{"formula": "Al-site Mo at the [11̄0] symmetric tilt Σ3 (111) grain boundary in CsCl-type IrAl", "case": "0.62 nm² per solute atom", "xc": "DFT-PBEsol", "remark": "not checked against measurements; the fracture surfaces are metastable", "Rice-Wang change in work of separation per solute atom, solute at its most stable site on either fracture surface (negative if embrittling) [eV]": 0.40}
{"formula": "Ni at the coincidence interface of Rh(111) with bcc Ta(110)", "case": "one solute atom per 0.75 nm², matched at 6:5 surface cells, rotated by 19.5°, Ta strained by -0.4% and -2.4%", "xc": "RPBE", "remark": "the same calculation in r2SCAN missed its lab check; an idealized interface, with no sites tried inside the Ta; the conductor would break within itself first", "change in Griffith work of interfacial separation per solute atom (Rice-Wang, negative if embrittling), solute on the tantalum fracture surface [eV]": -0.48}
{"formula": "Re at the Cu(111)/β-Si₃N₄(0001) coincidence interface", "case": "one solute per 0.50 nm² of interface, lattice-matched at 9:1 surface cells with a 0° twist, mismatch strain of -0.3% and -0.3% taken up by Si₃N₄", "xc": "DFT-PBEsol", "remark": "the same calculation in r2SCAN missed its lab check; an idealized interface, with no sites tried inside the Si3N4; the fracture surfaces are metastable; the conductor would break within itself first; holds only for this coverage, as the guest rebuilds the face; includes a transfer of charge that parted faces wouldn't have", "solute-induced change in the work of separation per solute atom in the Rice-Wang model, solute on the Si₃N₄ side after fracture (negative = embrittling) [eV]": 0.08}
{"formula": "zinc at the coincidence-lattice interface between Ru(0001) and the Ta-terminated (0001) face of WC-type TaN", "case": "one solute per 1.01 nm² of interface, lattice-matched at 16:13 surface cells with a 13.9° twist, mismatch strain of 2.2% and 2.2% taken up by TaN", "xc": "RPBE", "remark": "the same calculation in r2SCAN missed its lab check; an idealized interface, with no sites tried inside the TaN; the conductor would break within itself first", "change in Griffith work of interfacial separation per solute atom (Rice-Wang, negative if embrittling), solute on the ruthenium fracture surface [eV]": -0.76}
{"formula": "B at the Ru(0001)/TiN(001) coincidence interface", "case": "one solute per 1.01 nm² of interface, lattice-matched at 16:11 surface cells with a 4.3° twist, mismatch strain of 3.1% and -0.2% taken up by TiN", "xc": "DFT-PBEsol", "remark": "the same calculation in r2SCAN missed its lab check; an idealized interface, with no sites tried inside the TiN", "change in Griffith work of interfacial separation per solute atom (Rice-Wang, negative if embrittling), solute on the ruthenium fracture surface [eV]": 0.43}
{"formula": "Mg segregant at the N-terminated Mo(110)/WC-type TaN(0001) coincidence interface", "case": "one solute per 1.05 nm² of interface, lattice-matched at 15:14 surface cells with a 0.4° twist, mismatch strain of 1.4% and -0.7% taken up by TaN", "xc": "DFT-r2SCAN", "remark": "this method missed its lab check; an idealized interface, with no sites tried inside the TaN; the fracture surfaces are metastable", "solute-induced change in the work of separation per solute atom in the Rice-Wang model, solute on the TaN side after fracture (negative = embrittling) [eV]": -2.08, "W_sep(segregated) − W_sep(clean) per unit area, solute on the TaN fracture surface [J m-2]": -0.32}
{"formula": "B substituting for Si at the coincidence interface of Pnma NiSi(010) with Ta-terminated WC-type TaN(0001)", "case": "one solute atom per 1.42 nm², matched at 5:19 surface cells, rotated by 7.4°, TaN strained by 3.5% and -3%", "xc": "DFT-PBEsol", "remark": "the same calculation in r2SCAN missed its lab check; an idealized interface, with no sites tried inside the TaN; the conductor would break within itself first", "solute-induced change in the work of separation per solute atom in the Rice-Wang model, solute on the NiSi side after fracture (negative = embrittling) [eV]": -0.13}
{"formula": "S at the coincidence-site-lattice interface Ru(0001)/bcc Ta(110)", "case": "one solute per 0.76 nm² of interface, lattice-matched at 6:5 surface cells with a 19.5° twist, mismatch strain of 0.2% and -1.8% taken up by Ta", "xc": "RPBE", "remark": "the same calculation in r2SCAN missed its lab check; an idealized interface, with no sites tried inside the Ta; the conductor would break within itself first", "change in Griffith work of interfacial separation per solute atom (Rice-Wang, negative if embrittling), solute on the ruthenium fracture surface [eV]": -2.96}
{"formula": "interfacial Ni at coincident Cu(111)/3C-SiC(1̄1̄1̄) (C-terminated)", "case": "one solute per 0.72 nm² of interface, lattice-matched at 13:9 surface cells with a 13.9° twist, mismatch strain of -1.4% and -1.4% taken up by SiC", "xc": "DFT-PBEsol", "remark": "the same calculation in r2SCAN missed its lab check; an idealized interface, with no sites tried inside the SiC", "change in Griffith work of interfacial separation per solute atom (Rice-Wang, negative if embrittling), solute on the copper fracture surface [eV]": 0.07}
{"formula": "Cu replacing Al at the coincidence-site interface joining the (110) face of NiAl to the (110) face of body-centred cubic Ta", "case": "one solute per 0.70 nm² of interface, lattice-matched at 2:3 surface cells with a 0° twist, mismatch strain of 0.1% and 0.1% taken up by Ta", "xc": "RPBE", "remark": "the same calculation in r2SCAN missed its lab check; an idealized interface, with no sites tried inside the Ta; the conductor would break within itself first", "change in Griffith work of interfacial separation per solute atom (Rice-Wang, negative if embrittling), solute on the tantalum fracture surface [eV]": 1.00}
{"formula": "Mn at the Ta-terminated Cu(111)/B1-TaN(111) coincidence interface", "case": "one solute per 0.72 nm² of interface, lattice-matched at 13:9 surface cells with a 13.9° twist, mismatch strain of -2.3% and -2.3% taken up by TaN", "xc": "DFT-r2SCAN", "remark": "this method missed its lab check; an idealized interface, with no sites tried inside the TaN; the partner has distorted; the conductor would break within itself first", "solute-induced change in the work of separation per solute atom in the Rice-Wang model, solute on the TaN side after fracture (negative = embrittling) [eV]": 0.00, "W_sep(segregated) − W_sep(clean) per unit area, solute on the TaN fracture surface [J m-2]": 0.00}
{"formula": "Mn-for-Co substitution at the coincidence-site-lattice interface of CoSi₂(111) (Si-terminated) and TaN(0001) (WC-type, Ta-terminated)", "case": "one solute per 0.86 nm² of interface, lattice-matched at 7:12 surface cells with a 10.9° twist, mismatch strain of -2.2% and -2.2% taken up by TaN", "xc": "DFT-PBEsol", "remark": "the same calculation in r2SCAN missed its lab check; an idealized interface, with no sites tried inside the TaN; the conductor would break within itself first", "solute-induced change in the work of separation per solute atom in the Rice-Wang model, solute on the CoSi₂ side after fracture (negative = embrittling) [eV]": 0.66}
{"formula": "Pd at the Ir/SiO₂ coincidence phase boundary, (111) plane of Ir against the O-terminated (0001) plane of α-quartz SiO₂", "case": "one solute per 0.83 nm² of interface, lattice-matched at 13:4 surface cells with a 13.9° twist, mismatch strain of -0.4% and -0.4% taken up by SiO₂", "xc": "DFT-PBEsol", "remark": "the same calculation in r2SCAN missed its lab check; an idealized interface, with no sites tried inside the SiO2; the partner has distorted; the fracture surfaces are metastable; the bare oxygen-rich face may have a lower form", "change in Griffith work of interfacial separation per solute atom (Rice-Wang, negative if embrittling), solute on the iridium fracture surface [eV]": 0.36}
{"formula": "Ta segregant at the Σ3 (112)[11̄0] STGB in bcc W", "case": "0.74 nm² per solute atom", "xc": "DFT-r2SCAN", "remark": "only its sign was checked against measurements", "Rice-Wang change in work of separation per solute atom, solute at its most stable site on either fracture surface (negative if embrittling) [eV]": -0.14, "solute-induced change in work of separation, with the solute at its most stable site on either fracture surface [J m-2]": -0.03}
{"formula": "silver substituted for titanium at the (113) twin boundary in C54-structured TiSi₂", "case": "boundary solute density of one atom per 0.72 nm², a, b and c assigned from shortest to longest axis", "xc": "DFT-PBEsol", "remark": "not checked against measurements; may depend strongly on the coverage; the fracture surfaces are metastable", "Rice-Wang change in work of separation per solute atom, solute at its most stable site on either fracture surface (negative if embrittling) [eV]": -1.08}
{"formula": "W substituting for Cu at the coincidence interface of Al-terminated θ-CuAl2(001) with O-terminated α-quartz SiO2(0001)", "case": "one solute atom per 1.08 nm², matched at 3:5 surface cells, rotated by 15°, SiO2 strained by 3.5% and -0.4%", "xc": "DFT-r2SCAN", "remark": "this method missed its lab check; an idealized interface, with no sites tried inside the SiO2; the partner has distorted; the conductor would break within itself first; the fracture surfaces are metastable; the bare oxygen-rich face may have a lower form", "solute-induced change in the work of separation per solute atom in the Rice-Wang model, solute on the CuAl₂ side after fracture (negative = embrittling) [eV]": 0.74, "W_sep(segregated) − W_sep(clean) per unit area, solute on the CuAl₂ fracture surface [J m-2]": 0.11}
{"formula": "interstitial H at the C54-TiSi₂(001)/N-terminated TiN(111) coincidence interface", "case": "interfacial area of 1.38 nm² per solute, 7:19 surface-cell matching, rotated 4.2°, strains of -3.1% and -3.6% applied to TiN, a the shortest and c the longest lattice axis", "xc": "DFT-PBEsol", "remark": "the same calculation in r2SCAN missed its lab check; an idealized interface, with no sites tried inside the TiN; the fracture surfaces are metastable; the conductor would break within itself first", "solute-induced change in the work of separation per solute atom in the Rice-Wang model, solute on the TiSi₂ side after fracture (negative = embrittling) [eV]": -1.18}
{"formula": "Cl at the coincidence interface of Cu(111) with Mo(110)", "case": "one solute atom per 1.11 nm², matched at 10:8 surface cells, rotated by 5.3°, Mo strained by 0.3% and -1.7%", "xc": "DFT-PBEsol", "remark": "the same calculation in r2SCAN missed its lab check; an idealized interface, with no sites tried inside the Mo; the conductor would break within itself first", "change in Griffith work of interfacial separation per solute atom (Rice-Wang, negative if embrittling), solute on the molybdenum fracture surface [eV]": -4.06}
{"formula": "B on an interstitial site of the Al-terminated θ-CuAl₂(001) / Ta-terminated WC-type TaN(0001) coincidence interface", "case": "one solute per 1.08 nm² of interface, lattice-matched at 3:15 surface cells with a 15° twist, mismatch strain of 0.1% and -3.7% taken up by TaN", "xc": "DFT-PBEsol", "remark": "the same calculation in r2SCAN missed its lab check; an idealized interface, with no sites tried inside the TaN; the fracture surfaces are metastable; may depend strongly on the coverage; the conductor would break within itself first", "solute-induced change in the work of separation per solute atom in the Rice-Wang model, solute on the CuAl₂ side after fracture (negative = embrittling) [eV]": -0.33}
{"formula": "interstitial O at the metastable form of the coincidence interface of Si-terminated NiSi2(111) with N-terminated TiN(111)", "case": "one solute per 0.88 nm² of interface, lattice-matched at 7:12 surface cells with a 10.9° twist, mismatch strain of -2.8% and -2.8% taken up by TiN", "xc": "DFT-r2SCAN", "remark": "this method missed its lab check; an idealized interface, with no sites tried inside the TiN; the clean interface may be only metastable; the fracture surfaces are metastable; a lower, rearranged form on a fracture surface isn't counted; the conductor would break within itself first", "solute-induced change in the work of separation per solute atom in the Rice-Wang model, solute on the NiSi₂ side after fracture (negative = embrittling) [eV]": -1.30, "W_sep(segregated) − W_sep(clean) per unit area, solute on the NiSi₂ fracture surface [J m-2]": -0.24}
{"formula": "Sb at the coincidence-site interface joining Mo(001) to TiN(001)", "case": "one solute per 0.79 nm² of interface, lattice-matched at 8:9 surface cells with a 45° twist, mismatch strain of -0.7% and -0.7% taken up by TiN", "xc": "DFT-r2SCAN", "remark": "this method missed its lab check; an idealized interface, with no sites tried inside the TiN", "solute-induced change in the work of separation per solute atom in the Rice-Wang model, solute on the TiN side after fracture (negative = embrittling) [eV]": 1.02, "W_sep(segregated) − W_sep(clean) per unit area, solute on the TiN fracture surface [J m-2]": 0.21}
{"formula": "P substituting for Al at the coincidence interface of NiAl(110) with N-terminated wurtzite AlN(000-1)", "case": "one solute atom per 0.93 nm², matched at 8:11 surface cells, rotated by 12.4°, AlN strained by 3.7% and -2.7%", "xc": "DFT-PBEsol", "remark": "the same calculation in r2SCAN missed its lab check; an idealized interface, with no sites tried inside the AlN; the conductor would break within itself first", "solute-induced change in the work of separation per solute atom in the Rice-Wang model, solute on the NiAl side after fracture (negative = embrittling) [eV]": -0.78}
{"formula": "iron at the coincidence-lattice interface of copper (111) with the titanium-terminated (111) face of TiN", "case": "one solute per 0.66 nm² of interface, lattice-matched at 4:3 surface cells with a 30° twist, mismatch strain of -2.4% and -2.4% taken up by TiN", "xc": "DFT-r2SCAN", "remark": "this method missed its lab check; an idealized interface, with no sites tried inside the TiN; the conductor would break within itself first", "change in Griffith work of interfacial separation per solute atom (Rice-Wang, negative if embrittling), solute on the copper fracture surface [eV]": 0.34, "solute-induced change in work of separation, with the solute on the Cu side after fracture [J m-2]": 0.08}
{"formula": "P at the Mo(110)/N-terminated wurtzite AlN(0001̄) coincidence interface", "case": "one solute per 0.84 nm² of interface, lattice-matched at 6:5 surface cells with a 19.5° twist, mismatch strain of 1.4% and -0.6% taken up by AlN", "xc": "RPBE", "remark": "the same calculation in r2SCAN missed its lab check; an idealized interface, with no sites tried inside the AlN", "change in Griffith work of interfacial separation per solute atom (Rice-Wang, negative if embrittling), solute on the molybdenum fracture surface [eV]": -0.85}